At the LDA (VWN) level, Pd5Ge in C2/m (on the lattice of Cu5Ge) shows a density of states within about 0.2 eV of the Fermi energy of 0.665 states/eV per atom.
According to HSE03, VNiGa in I4mm (lattice fixed to that of VRuGa) has a density of states within about 0.2 eV of the Fermi energy of 0.788 states/eV per atom and a ⟨vF⟩ of 3.572 10⁵ m/s.
According to LAK, Sn6SiC in P3m1 ((0001) in-plane biaxial strain of +1.5%, no out-of-plane cell relaxation) has a density of states within about 0.2 eV of the Fermi energy of 0.188 states/eV per atom.
According to AM05, Sc2Ga in I4/mmm has a density of states within about 0.2 eV of the Fermi energy of 1.001 states/eV per atom and a ⟨vF⟩ of 2.374 10⁵ m/s.
According to HISS, Zr2BiSb in R3m ([0001] axis strained uniaxially by -0.75%) has a density of states within about 0.2 eV of the Fermi energy of 0.172 states/eV per atom and a ⟨vF⟩ of 3.142 10⁵ m/s.
According to OFR2, ZrIr2 in Cmmm (lattice fixed to that of TiIr2) has a density of states within about 0.2 eV of the Fermi energy of 0.522 states/eV per atom.
According to HSE12, Pd3Zn in Pm-3m (-0.75% equibiaxial strain in (001)) has a density of states within about 0.2 eV of the Fermi energy of 0.653 states/eV per atom, a ⟨vF⟩ of 4.987 10⁵ m/s, an E_strain of -2.230 meV per atom and an average in-plane stress (tensile positive) of 1.427 GPa.
At the HSE06 level, TiTa2Nb2 in C2/m shows a density of states within about 0.2 eV of the Fermi energy of 1.098 states/eV per atom.
At the LDA level, ZnSnAsSb in R3m shows a density of states within about 0.2 eV of the Fermi energy of 0.050 states/eV per atom.
According to HSE06, zirconium monosulfide (ZrS) in P4/nmm ((110) in-plane biaxial strain of +1.6%, no out-of-plane cell relaxation) has a density of states within about 0.2 eV of the Fermi energy of 0.563 states/eV per atom.
At the r²SCAN level, TiSi4C5 in Cm shows a density of states within about 0.2 eV of the Fermi energy of 0.250 states/eV per atom.
According to rSCAN, TiAl2 in P6/mmm has a density of states within about 0.2 eV of the Fermi energy of 0.865 states/eV per atom and a ⟨vF⟩ of 2.925 10⁵ m/s.
According to HISS, Hf2AgIn in P4/mmm has a density of states within about 0.2 eV of the Fermi energy of 0.636 states/eV per atom, a ⟨vF⟩ of 4.600 10⁵ m/s, a shear modulus (VRH average) of 45.29 GPa, an E_VRH of 119.6 GPa, an elastic stiffness constant C11 of 150.2 GPa and an elastic stiffness constant C12 of 94.10 GPa.
According to r²SCAN, Hg4SSe2Te in P4/mmm (on the lattice of Pb4SSe2Te) has a density of states within about 0.2 eV of the Fermi energy of 0.719 states/eV per atom.
According to r²SCAN, MoRu2Ni2 in I4mm (+3% [001]/[110] shear strain) has a density of states within about 0.2 eV of the Fermi energy of 1.146 states/eV per atom, an E_strain of 6.222 meV per atom and a shear stress component of 5.205 GPa.
At the r²SCAN level, W2TiAl in P4_2/mmc shows a density of states within about 0.2 eV of the Fermi energy of 1.023 states/eV per atom.